Calculations on the HCOOH* + Br* → HCOO* + HBr* step on the (111) surface of Mo with harmonic transition-state theory on r²SCAN+rVV10//rev-vdW-DF2 (remark: the same calculation in rev-vdW-DF2 missed its lab check on barriers; the path's real top is probably higher; only an estimate, as no saddle converged) yield a log10 of the forward rate constant in s⁻¹ at 200 °C, per site at unit coverages of -3.0, a log10 of the forward rate constant in s⁻¹ at 300 °C, per site at unit coverages of -0.1, a log10 of the forward rate constant in s⁻¹ at 400 °C, per site at unit coverages of 2.0 and a log10(k_rev/s⁻¹) at 300 °C, per site at unit coverages of 12.7.
With harmonic transition-state theory on RPBE//rev-vdW-DF2, we obtain for the reaction chd* → cyclo[CH2CHCHCHCHCH]* + H* on Rh(111) precovered with 1.9 (Cp) per nm² (1.57 nm² cell, chd: 1,3-cyclohexadiene) (remark: may be too fast, as any rise to the separated fragments isn't counted) a log10 of the forward rate coefficient in s⁻¹ at 200 °C of 9.1, a log10 of the forward rate coefficient in s⁻¹ at 300 °C of 9.8 and a log10 of the forward rate coefficient in s⁻¹ at 400 °C of 10.3.
With harmonic transition-state theory on r²SCAN+rVV10//rev-vdW-DF2, we obtain for the dissociation of adsorbed Al(CH₃CH(CH₂)CH₃)2Cl into adsorbed Al(CH₃CH(CH₂)CH₃)Cl and CH₃CH(CH₂)CH₃ on Al-terminated NiAl(100) (remark: the same calculation in rev-vdW-DF2 missed its lab check on barriers) a log10 of the forward rate coefficient in s⁻¹ at 200 °C of 8.3, a log10 of the forward rate coefficient in s⁻¹ at 300 °C of 9.1, a log10 of the forward rate coefficient in s⁻¹ at 400 °C of 9.6, a log10(k_rev/s⁻¹) at 300 °C, per site at unit coverages of 4.5 and a log10 of the fraction of gas-phase collisions with the surface that lead to reaction at 300 °C of 0.0.
Calculations on the surface reaction CH₃CH₂CH₂_ads → CH₃CH₂CH_ads + H_ads on tetragonal MoSi₂(110) terminated by both Mo and Si atoms with harmonic transition-state theory on r²SCAN+rVV10//rev-vdW-DF2 (remark: the same calculation in rev-vdW-DF2 missed its lab check on barriers) yield a log10 of the forward rate coefficient in s⁻¹ at 200 °C of 7.6, a log10 of the forward rate coefficient in s⁻¹ at 300 °C of 8.6, a log10 of the forward rate coefficient in s⁻¹ at 400 °C of 9.3 and a log10(k_rev/s⁻¹) at 300 °C, per site at unit coverages of 5.9.
With harmonic transition-state theory on RPBE//rev-vdW-DF2, we obtain for the reaction Si2H6* → 2 SiH3* on Co/Si-terminated CoSi(100) precovered with 1.9 (Cp) per nm² (lateral cell area: 1.56 nm²) (remark: it may split as it lands) a log10 of the forward rate coefficient in s⁻¹ at 200 °C of 5.7, a log10 of the forward rate coefficient in s⁻¹ at 300 °C of 6.9 and a log10 of the forward rate coefficient in s⁻¹ at 400 °C of 7.7.
With harmonic transition-state theory on RPBE//rev-vdW-DF2, we obtain for the reaction Ir(MeCp)(chd)* → Ir(cyclo[CH2CHCHCHCHCH])(MeCp)* + H* on Ir(211) (chd: 1,3-cyclohexadiene) (remark: an adsorbate's ring lies on the surface, and has nearly left its metal; DFT didn't follow the whole path) a log10 of the forward rate coefficient in s⁻¹ at 200 °C of 2.1, a log10 of the forward rate coefficient in s⁻¹ at 300 °C of 4.0 and a log10 of the forward rate coefficient in s⁻¹ at 400 °C of 5.2.
Calculations on Si₂Cl₆* → SiCl₂SiCl₃* + Cl* on Ni/Si-terminated NiSi(111) with 2.6 preadsorbed PF₃ per nm² (lateral cell area: 1.16 nm²) with harmonic transition-state theory on RPBE//rev-vdW-DF2 (remark: the saddle is mainly another motion than the bond's breaking; may be too fast, as any rise to the separated fragments isn't counted; the reactant is unbound in this method, so this means little) yield a log10 of the forward rate coefficient in s⁻¹ at 200 °C of -3.6, a log10 of the forward rate coefficient in s⁻¹ at 300 °C of -0.9 and a log10 of the forward rate coefficient in s⁻¹ at 400 °C of 1.0.
Calculations on H₂O(a) → OH(a) + H(a) on HfN(100)-Hf/N with harmonic transition-state theory on optB88-vdW//rev-vdW-DF2 (remark: the same calculation in rev-vdW-DF2 missed its lab check on barriers) yield a log10 of the forward rate coefficient in s⁻¹ at 200 °C of 8.9, a log10 of the forward rate coefficient in s⁻¹ at 300 °C of 9.4, a log10 of the forward rate coefficient in s⁻¹ at 400 °C of 9.8, a log10(k_rev/s⁻¹) at 300 °C, per site at unit coverages of -5.2 and a log10 of the fraction of gas-phase collisions with the surface that lead to reaction at 300 °C of 0.0.
Calculations on the reaction Ru(dmpd)2* → Ru(dmpd)* + dmpd* on Ru(0001) precovered with 5.0 H per nm² (1.59 nm² cell, dmpd: 2,4-dimethylpentadienyl) with harmonic transition-state theory on r²SCAN+rVV10//rev-vdW-DF2 (remark: the same calculation in rev-vdW-DF2 missed its lab check on clean surfaces' barriers; the barrier may be far too high, as the path may not begin at the reactant's lowest pose; the search may have missed a lower arrangement of the layer; DFT didn't follow the whole path; the saddle is mainly another motion than the bond's breaking; may be too fast, as any rise to the separated fragments isn't counted) yield a log10 of the forward rate coefficient in s⁻¹ at 200 °C of 2.9, a log10 of the forward rate coefficient in s⁻¹ at 300 °C of 4.7 and a log10 of the forward rate coefficient in s⁻¹ at 400 °C of 5.9.
Calculations on SiH₂Cl₂(ads) → SiH₂Cl(ads) + Cl(ads) on Si-terminated Mo₃Si(110) at an Cl precoverage of 8.9 nm⁻² (lateral cell area: 1.35 nm²) with harmonic transition-state theory on rev-vdW-DF2 (remark: this method missed its lab check on clean surfaces' barriers; it may split as it lands; the layer rearranges into a higher form than its reference, and a lower one may exist; DFT didn't follow the whole path) yield a log10 of the forward rate coefficient in s⁻¹ at 200 °C of -20.3, a log10 of the forward rate coefficient in s⁻¹ at 300 °C of -14.8 and a log10 of the forward rate coefficient in s⁻¹ at 400 °C of -11.0.
With harmonic transition-state theory on optB88-vdW//rev-vdW-DF2, we obtain for the reaction SiH₃CH₃* → SiH₂CH₃* + H* on Si-terminated tetragonal WSi₂(112) precovered with 4.0 N(CH₃)₂ per nm² (lateral cell area: 1.24 nm²) (remark: the same calculation in rev-vdW-DF2 missed its lab check on clean surfaces' barriers) a log10 of the forward rate coefficient in s⁻¹ at 200 °C of 0.1, a log10 of the forward rate coefficient in s⁻¹ at 300 °C of 1.9, a log10 of the forward rate coefficient in s⁻¹ at 400 °C of 3.2, a log10(k_rev/s⁻¹) at 300 °C, per site at unit coverages of -1.1 and a log10 of the reactive sticking coefficient at 300 °C, neglecting site blocking by the layer of -9.9.
With harmonic transition-state theory on r²SCAN+rVV10//rev-vdW-DF2, we obtain for the dissociation of adsorbed SiH₂Cl₂ into adsorbed SiH₂Cl and Cl on the I-covered, Si-terminated TaSi₂(10-12) surface (6.5 I nm⁻²) (lateral cell area: 1.53 nm²) (remark: the same calculation in rev-vdW-DF2 missed its lab check on clean surfaces' barriers; the surface itself rearranges; an adsorbed state may be short-lived; it may split as it lands; the layer rearranges into a higher form than its reference, and a lower one may exist; the search may have missed a lower arrangement of the layer) a log10 of the forward rate coefficient in s⁻¹ at 200 °C of -12.5, a log10 of the forward rate coefficient in s⁻¹ at 300 °C of -8.3 and a log10 of the forward rate coefficient in s⁻¹ at 400 °C of -5.4.